Calculated properties

| Compound | Space group | Case | Theory | Remark | Result |
|---|---|---|---|---|---|
| AlZr2Ti | P4/mmm | on the lattice of MgZr2Ti | r²SCAN | - | density of states within about 0.2 eV of the Fermi level 1.091 states/eV per atom; mean Fermi velocity 2.643 10⁵ m/s; Drude plasma energy (mean over directions) 3.971 eV; Drude plasma energy (in the basal plane) 4.061 eV; Drude plasma energy (along c) 3.785 eV; resistivity times mean free path, ρλ (mean over directions) 13.44 10⁻¹⁶ Ω m² |
| Zn₂SnPbSb₄ | I4̄ | - | optPBE-vdW | - | density of states within about 0.2 eV of the Fermi level 0.104 states/eV per atom |
| Hf2NbSb | P4/mmm | - | r²SCAN | - | density of states within about 0.2 eV of the Fermi level 0.577 states/eV per atom; mean Fermi velocity 4.538 10⁵ m/s |
| CuPtAgAl | F-43m | - | WC | - | density of states within about 0.2 eV of the Fermi level 0.310 states/eV per atom; mean Fermi velocity 10.88 10⁵ m/s |
| BaZnGa₃ | I4̄m2 | - | r2SCAN+rVV10 | - | density of states within about 0.2 eV of the Fermi level 0.328 states/eV per atom |
| A15 Nb₃Ge | - | uniaxially strained by +3% along [001] | MS2 | - | density of states within about 0.2 eV of the Fermi level 1.104 states/eV per atom |
| IrRhCuGa | F-43m | - | PBEsol | - | density of states within about 0.2 eV of the Fermi level 0.991 states/eV per atom; mean Fermi velocity 3.567 10⁵ m/s; shear modulus (Hill average) 90.64 GPa; Young's modulus (Hill average) 241.5 GPa; elastic constant C11 306.7 GPa; elastic constant C12 206.4 GPa |
| ZrAgAl | P-6m2 | +1.5% uniaxial strain along [0001] | LAK | - | density of states within about 0.2 eV of the Fermi level 0.544 states/eV per atom; mean Fermi velocity 4.260 10⁵ m/s; energy relative to the unstrained cell 1.176 meV/atom; uniaxial stress, positive in tension 1.518 GPa |
| LaRh₂B₂O | I4/mmm | shear strain of +4.5% between the [110] and [001] directions | rev-vdW-DF2 | - | density of states within about 0.2 eV of the Fermi level 0.345 states/eV per atom; energy relative to the unstrained cell 7.511 meV/atom; shear stress 4.145 GPa |
| NbAlN₂ | I4₁/amd | - | r2SCAN+rVV10 | - | density of states within about 0.2 eV of the Fermi level 0.206 states/eV per atom |
| Mg₅Ti₃ | I4/mmm | - | MS2 | - | density of states within about 0.2 eV of the Fermi level 1.188 states/eV per atom |
| Ta₂Au | P4/nmm | - | vdW-DF-cx | - | density of states within about 0.2 eV of the Fermi level 0.702 states/eV per atom |
| HfAuAgZn | F4̄3m | keeping the HfAuCuZn lattice | PBEsol | - | density of states within about 0.2 eV of the Fermi level 0.323 states/eV per atom; mean Fermi velocity 6.533 10⁵ m/s |
| TiIn | P4/mmm | - | PBEsol+SOC | - | density of states within about 0.2 eV of the Fermi level 0.830 states/eV per atom |
| Mg4Ag3Ga | P4/mmm | - | rVV10 | - | density of states within about 0.2 eV of the Fermi level 0.271 states/eV per atom |
| HfWZr₂C₄ | Pmmm | keeping the HfWTi₂C₄ lattice | HSE06 | - | density of states within about 0.2 eV of the Fermi level 0.234 states/eV per atom |
| Mg₂Rh₄ZnSi | P4/mmm | - | WC | - | density of states within about 0.2 eV of the Fermi level 0.310 states/eV per atom |
| TaAg₃ | P6̄m2 | - | rMS-RPBEl | - | density of states within about 0.2 eV of the Fermi level 0.469 states/eV per atom; mean Fermi velocity 6.468 10⁵ m/s |
| TiIrRhIn | I4̄m2 | (001) in-plane biaxial strain of +0.5% | SCAN+rVV10 | - | density of states within about 0.2 eV of the Fermi level 0.269 states/eV per atom; mean Fermi velocity 6.782 10⁵ m/s; energy relative to the unstrained cell 0.455 meV/atom; mean in-plane stress, positive in tension 1.508 GPa |
| PbGe | Imm2 | - | PBEsol | - | density of states within about 0.2 eV of the Fermi level 0.238 states/eV per atom |
| Au₄Al₃ | I4/mmm | - | HSE06 | - | density of states within about 0.2 eV of the Fermi level 0.115 states/eV per atom |
| Ta₅V | Cmmm | - | r²SCAN | - | density of states within about 0.2 eV of the Fermi level 1.379 states/eV per atom; Drude plasma energy (mean over directions) 7.135 eV; resistivity times mean free path, ρλ (mean over directions) 5.146 10⁻¹⁶ Ω m² |
| TiTa3 | P4/nmm | - | HSE06 | - | density of states within about 0.2 eV of the Fermi level 1.284 states/eV per atom |
| Zr3Au2Ga | P4/mmm | - | OFR2 | - | density of states within about 0.2 eV of the Fermi level 0.812 states/eV per atom |
| MoWO₅ | Amm2 | - | r2SCAN-L | - | density of states within about 0.2 eV of the Fermi level 0.317 states/eV per atom |
| NiCu2Pt | P4/mmm | - | WC | - | density of states within about 0.2 eV of the Fermi level 1.307 states/eV per atom; mean Fermi velocity 2.639 10⁵ m/s |
| AgGeNO | Pmmn | - | mTASK | - | density of states within about 0.2 eV of the Fermi level 0.127 states/eV per atom |
| TaNiCo₄ | F4̄3m | - | PBEsol+SOC | - | density of states within about 0.2 eV of the Fermi level 1.719 states/eV per atom; largest spin moment on one atom 0.936 μB; largest orbital moment on one atom, in size 0.067 μB |
| ReMoB₂ | Amm2 | keeping the ReCrB₂ lattice | r²SCAN | - | density of states within about 0.2 eV of the Fermi level 0.369 states/eV per atom; mean Fermi velocity 7.184 10⁵ m/s |
| VRu₃ | Pmm2 | - | OFR2 | - | density of states within about 0.2 eV of the Fermi level 1.007 states/eV per atom; mean Fermi velocity 3.280 10⁵ m/s |
| ZrTi₂Se₆ | R3̄ | (0001) in-plane biaxial strain of +3% | GFN1-xTB (tight binding) | doubtful: it relaxed to a cell whose proportions differ from the given one's by over 8% | density of states within about 0.2 eV of the Fermi level 1.912 states/eV per atom; energy relative to the unstrained cell 12.03 meV/atom; mean in-plane stress, positive in tension 2.718 GPa |
| TaNbWRu3 | Pm | - | HSE12 | - | density of states within about 0.2 eV of the Fermi level 0.174 states/eV per atom |